Compound & Case & Functional & Final number of boron vacancies (V_B) & Final number of nitrogen vacancies (V_N) & Final count of defect atoms (interstitials + shifted atoms + antisites) & Number of replacement atoms (excluding antisites) & Final PKA displacement [angstrom] \\
\hline
BN & N primary knock-on atom (PKA), hexagonal BN structure, bonded to 3 B, 192-atom cell at 0 K, at r2SCAN+rVV10's lattice, kicked about 3° off [0001], 88° from pointing at a bonded neighbour, on a line that passes 0.2 Å from the B atom 3.2 Å ahead, one trajectory after a recoil of 32.6 eV & r2SCAN molecular dynamics & 0.00 & 1 & 2 & 0.00 & 2.6 \\